Computed values

blue gold (AuIn2) (+1% biaxial (001) strain at constant perpendicular cell length) was studied in LDA, where its electronic DOS in a window of about ±0.2 eV centered on the Fermi energy equals 0.345 states/eV per atom and its mean Fermi velocity ⟨v_F⟩ equals 11.41 10⁵ m/s.